Pd3Te (space group I-4) was studied in the RPA on a reaction (on r²SCAN's orbitals), where its energy released on reaction with solid S (RPA) equals 0.76 eV per S atom.
Sr2Au2SbAs (space group Pmmn) was studied in r²SCAN+rVV10, where its magnetic moment equals 0.0 μ_B/atom.
Within r2SCAN meta-GGA, V3La3Ca2O13 (space group P63/m) is found to have a V/N of 14 Å³/atom.
Within r2SCAN meta-GGA, SnMn2Ge (space group P1) is found to have a V/N of 18 Å³/atom.
Within r2SCAN meta-GGA, SnSr3O4 (space group Pca21) is found to have a V/N of 18 Å³/atom.
Al2GaCo (space group C2/m) (treated as non-magnetic) was studied in r2SCAN meta-GGA, where its formation energy per atom equals -0.3 eV/atom.
TiMg3O5 (space group Cmcm) was studied in r2SCAN meta-GGA, where its computed electronic band gap equals 3.3 eV.
MnMo3 (space group Fm-3m) was studied in r2SCAN meta-GGA, where its formation energy per atom equals 0.1 eV/atom.
Within r²SCAN+rVV10, Th2COTe (space group P3m1) is found to have a bulk modulus B_0 of 106 GPa.
AgCoAs (space group I4/mmm) was studied in r²SCAN+rVV10, where its V/N equals 16 Å³/atom.
AlFe3Ti2 (space group P63/mmc) was studied in r2SCAN meta-GGA, where its bulk modulus B_0 equals 141 GPa.
Mn3Li2Si3O10 (space group C2/c) was studied in HSE06 hybrid DFT, where its magnetic moment equals 0.0 μ_B/atom.
Pd3CoSr4 (space group Amm2) (double counting: fixed, bands: r2scan, kelvin: 600) was studied in r²SCAN+DMFT at 600 K with a fixed double counting, where its proportion of states on the magnetic ions at the poorer edge of the DMFT band gap, defined as 0 if the gap is absent or set by a broad band equals 0.00 %.
Within r²SCAN+rVV10, TiIr2O7 (space group C2/c) is found to have a V/N of 10 Å³/atom.
Within r²SCAN+rVV10, TaRuO5 (space group P21/c) is found to have a max. atomic moment of 1.04 μ_B, a spontaneous magnetization of 0.00 T and an energy of the lowest non-ferromagnetic order relative to the ferromagnetic state of -141 meV per magnetic atom.
TiLaAs2 (space group P21/m) was studied in r²SCAN+rVV10, where its density equals 5.73 g/cm3, its formation energy with respect to competing phases equals 282 meV atom⁻¹, its cohesive energy per atom equals 4.99 eV/atom and its D(E_F) equals 0.41 per eV per atom.